Calculated properties

| Crystal | Case | Functional | Remark | Initial-state O 1s binding-energy shift (relative to its element's mean in the defect-free film) [eV] | Initial-state O 1s binding-energy shift (relative to the same atom without the defect) [eV] |
|---|---|---|---|---|---|
| amorphous InGaZnO4 of low density (5.24 g/cm³) | O atom (bonded to 2 In and 1 Ga; 3.48 Å from the defect) at interstitial H (charge -1; as a hydroxyl; nearest metals Zn at 2.6 Å, In at 2.7 Å, Ga at 3.4 Å, Ga at 3.5 Å and Zn at 3.6 Å) | DFT-r2SCAN | not checked against measurements; a learned potential made the glass; metals trap two of the electrons, and in HSE06 such forms are almost never as stable as charge +1; includes a lasting rearrangement of the glass; without the cell's charged background, about 0.2 eV higher per unit of positive charge; with the core hole its sign may differ | 0.08 | 0.20 |